Computed values

- reaction Ru(acac)2(CO)2(g) + 1/9 (CH3)3CNH2(g) → Ru(s) + Hacac(g) + 16/9 CH3CCH(g) + 2 CO2(g) + 1/9 HCN(g), Hacac: acetylacetone (enol), acac: acetylacetonate: ωB97M(2) with measured sublimation enthalpies (remark: the same calculation in ωB97M-V missed its lab check) reaction enthalpy at 298 K 3.30 eV
- reaction 1/2 [RhCl(PF3)2]2(g) → Rh(s) + 2 PF3(g) + Cl(g): CCSD(T) with measured sublimation enthalpies reaction enthalpy at 298 K 3.14 eV
- reaction Rh(CH2CHCH2)3(g) + 3/2 Al(CH3)2Cl(g) → RhAl(s) + 1/2 AlCl3(g) + 3 CH3CHCH2(g) + 3/2 C2H2(g) + 3/2 H2(g): ωB97M(2) with measured sublimation enthalpies and rev-vdW-DF2's formation energy of the solid (remark: the same calculation in ωB97M-V missed its lab check) reaction enthalpy at 298 K 0.77 eV
- reaction MoF$_{5}$(g) + 5/4 N$_{2}$H$_{4}$(g) → Mo(s) + 5/4 N$_{2}$(g) + 5 HF(g): ωB97M(2) with measured sublimation enthalpies (remark: the same calculation in ωB97M-V missed its lab check) reaction enthalpy at 298 K -1.61 eV
- reaction Ru(acac)2(CO)2(g) + 8/3 SiH2I2(g) → RuSi(s) + SiI4(g) + 2 CH3CHO(g) + 4/3 CH3CCH(g) + 2/3 SiI2(g) + 4 CO(g) + 3 H2(g), acac: acetylacetonate: ωB97M-V with measured sublimation enthalpies and rev-vdW-DF2's formation energy of the solid (remark: this method missed its lab check) reaction enthalpy at 298 K 5.35 eV
- the reaction 3 Ir(EtCp)(cod)(g) + 5 SiH4(g) → Ir3Si5(s) + 3 cyclo[C(CHCH3)CHCHCHCH](g) + 6 C2H4(g) + 3 C2H2(g) + 5/2 H2(g) + 6 CH4(g), cod: 1,5-cyclooctadiene: CCSD(T) with measured sublimation enthalpies and rev-vdW-DF2's formation energy of the solid reaction enthalpy at 298 K 0.93 eV
- reaction Sc(MeCp)3(g) + 9/4 [AlH(CH3)2]2(g) → Al3Sc(s) + 3/2 Al(CH3)3(g) + 3 cyclo[C(CH2)CHCHCHCH](g) + 3/2 H2(g) + 9/2 CH4(g): ωB97M-V with measured sublimation enthalpies and rev-vdW-DF2's formation energy of the solid (remark: this method missed its lab check) reaction enthalpy at 298 K 4.30 eV
- reaction Ni(Me-amd)2(g) + SiH2I2(g) → NiSi(s) + 2 HMe-amd(g) + I2(g), HMe-amd: N,N'-dimethylacetamidine, Me-amd: N,N'-dimethylacetamidinate: ωB97M(2) with measured sublimation enthalpies and rev-vdW-DF2's formation energy of the solid (remark: the same calculation in ωB97M-V missed its lab check) reaction enthalpy at 298 K -0.28 eV
- reaction TiF$_{4}$(gas) + 12 SiH$_{2}$Cl$_{2}$(gas) ⟶ TiSi$_{2}$(solid) + 8 SiHCl$_{3}$(gas) + 2 SiF$_{2}$(gas) + 8 H$_{2}$(gas): CCSD(T) with measured sublimation enthalpies and rev-vdW-DF2's formation energy of the solid reaction enthalpy at 298 K 0.34 eV
- reaction 2 Ni(Me-amd)2(g) + SiH4(g) → Ni2Si(s) + 4 CH3CHNCH3(g) + 4 HCN(g) + 4 H2(g), Me-amd: N,N'-dimethylacetamidinate: ωB97M(2) with measured sublimation enthalpies and rev-vdW-DF2's formation energy of the solid (remark: the same calculation in ωB97M-V missed its lab check) reaction enthalpy at 298 K 3.51 eV
- the reaction IrH(PF3)4(g) + 1/2 N2H4(g) → Ir(s) + 4 PF3(g) + NH3(g): ωB97M(2) with measured sublimation enthalpies (remark: the same calculation in ωB97M-V missed its lab check) reaction enthalpy at 298 K 2.10 eV
- reaction Ta(CH3O)5(g) + 2 SiH2Cl2(g) → TaSi2(s) + 5 CO(g) + 15/2 H2(g) + 4 HCl(g): ωB97M-V with measured sublimation enthalpies and rev-vdW-DF2's formation energy of the solid (remark: this method missed its lab check) reaction enthalpy at 298 K 10.24 eV
- reaction Ir(C2H4)2Cp(g) + 2 Al(CH3)3(g) → IrAl(s) + AlCp(g) + 7/2 C2H4(g) + 3 CH4(g): ωB97M(2) with measured sublimation enthalpies and rev-vdW-DF2's formation energy of the solid (remark: the same calculation in ωB97M-V missed its lab check) reaction enthalpy at 298 K -0.55 eV
- the reaction Mo(CO)6(g) + Si2H6(g) → MoSi2(s) + 6 CO(g) + 3 H2(g): CCSD(T) with measured sublimation enthalpies and rev-vdW-DF2's formation energy of the solid reaction enthalpy at 298 K 0.42 eV
- reaction 11/2 AlH3(N(CH3)3)(g) + TaF5(g) → Al3Ta(s) + 5/2 AlHF2(g) + 11/2 N(CH3)3(g) + 7 H2(g): ωB97M-V with measured sublimation enthalpies and rev-vdW-DF2's formation energy of the solid (remark: this method missed its lab check) reaction enthalpy at 298 K -1.13 eV
- reaction 5 Al(C2H5)3(g) + TaBr5(g) → Ta(s) + 5 Al(C2H5)2Br(g) + 5/2 C2H4(g) + 5/2 C2H6(g): ωB97M(2) with measured sublimation enthalpies (remark: the same calculation in ωB97M-V missed its lab check) reaction enthalpy at 298 K -2.11 eV
- reaction [Al(N(CH3)2)3]2(g) + Cu(P(CH3)3)Cp(g) → CuAl(s) + AlCp(g) + P(CH3)3(g) + 6 CH3NCH2(g) + 3 H2(g): ωB97M-V with measured sublimation enthalpies and rev-vdW-DF2's formation energy of the solid (remark: this method missed its lab check) reaction enthalpy at 298 K 10.51 eV
- reaction Al(CH3CH(CH2)CH3)3(g) + Ru(EtCp)2(g) → RuAl(s) + 2 cyclo[C(CHCH3)CHCHCHCH](g) + 3/2 CH3CH(CH3)CH3(g) + 3/2 CH3C(CH2)CH3(g) + H2(g): ωB97M-V with measured sublimation enthalpies and rev-vdW-DF2's formation energy of the solid (remark: this method missed its lab check) reaction enthalpy at 298 K 1.46 eV
- reaction Pt(MeCp)(CH3)3(g) + SiH3N(CH3)2(g) → PtSi(s) + cyclo[C(CH2)CHCHCHCH](g) + CH3NCH2(g) + 3/2 C2H4(g) + 4 H2(g): ωB97M-V with measured sublimation enthalpies and rev-vdW-DF2's formation energy of the solid (remark: this method missed its lab check) reaction enthalpy at 298 K 0.82 eV
- reaction Ni(dmap)2(g) + Si2H6(g) → NiSi2(s) + 2 CH3N(CH3)CH2C(CH3)O(g) + 4 H2(g), dmap: 1-dimethylamino-2-propoxide: ωB97M(2) with measured sublimation enthalpies and rev-vdW-DF2's formation energy of the solid (remark: the same calculation in ωB97M-V missed its lab check) reaction enthalpy at 298 K 0.02 eV
- reaction Co(acac)3(g) + 2/3 Si3H8(g) → CoSi2(s) + 2 CH3CCH(g) + 3 CH2CO(g) + 3 CO(g) + 37/6 H2(g), acac: acetylacetonate: ωB97M(2) with measured sublimation enthalpies and rev-vdW-DF2's formation energy of the solid (remark: the same calculation in ωB97M-V missed its lab check) reaction enthalpy at 298 K 9.67 eV